Computed values

When B substituting for O in LaCr4Cu3O12 (Im-3) (1 in 24) is calculated with GGA-PBEsol, the substitution energy is 5.10 eV.
When a Pt_Ta center (site 1 of 2) in 6R-tantalum disulfide (R3m) (1 of 8 replaced) is calculated with mBEEF (remark: doubtful: it includes the strain energy of another functional's geometry), the substitution energy is 2.87 eV.
When a Ga_Al center (next to 6 Al and 6 Rh) in Rh₂Al₅ (P6₃/mmc) (1 of 20 replaced) is calculated with MACE-MPA-0 (machine-learned potential), the substitution energy is 0.57 eV.
When Tl substituting for Ge in PdGeS (Pca21) (1 in 8) is calculated with GGA-PBEsol, the substitution energy is 1.54 eV.
We ran GGA-PBEsol on an Au_Cu center in Ir₇Cu (Fm-3m) (1 of 4 replaced) and found that its substitution energy is 0.97 eV.
We ran r²SCAN on a Cu_Ti center (15-fold site) in Ti₅Ge₃ (P6₃/mcm) (1 of 20 replaced) and found that its substitution energy is 1.94 eV.
We ran SG4 on a Si_Ga center (site 3 of 3) in YCu₆Ga₆ (C2/m) (1 of 12 replaced) (remark: doubtful: it includes the strain energy of another functional's geometry) and found that its substitution energy is 0.11 eV.
We ran GGA-PBEsol on a Pd_Pt center in MgPt₂Zn₂Ga₂ (R-3m) (1 of 8 replaced) and found that its substitution energy is 0.35 eV.
When a Pb_In center (site 3 of 3) in In₄Ga₃AlN₈ (Cmm2) (1 of 8 replaced) is calculated with PET-MAD-S 1.6 (machine-learned potential), the substitution energy is 1.81 eV.
We ran r²SCAN on a Sb_Ta center in K₃HfTa₂O₉ (P-3m1) (1 of 6 replaced) and found that its substitution energy is 5.70 eV.
When a Sn_Ta center in TiTa₂Mo (Immm) (1 of 18 replaced) is calculated with HSE (remark: doubtful: it includes the strain energy of another functional's geometry), the substitution energy is -0.38 eV.
When a Cl_S center (next to 3 W) in a sheet of TaW₂SnS₈ (1 of 32 replaced) is calculated with SevenNet-0 (machine-learned potential), the substitution energy is 0.18 eV.
We ran PET-OMat-S (machine-learned potential) on Pb substituting for Al in Sc4Cu2GaAl (R-3m) (1 in 4) and found that its substitution energy is 0.21 eV.
We ran r2SCAN+SOC on N substituting for C (next to 6 Nb) in TiNbCAs (P-3m1) (1 in 8) and found that its substitution energy is -0.53 eV.
When Rh substituting for Al in CuAlTe2 (I-42d) (1 in 8) is calculated with SevenNet-0 (machine-learned potential), the substitution energy is 0.87 eV.
We ran r2SCAN+rVV10 on a Si_Ge center (site 1 of 2) in Al₂Ge₂O₇ (P2₁/m) (1 of 8 replaced) and found that its substitution energy is -3.31 eV.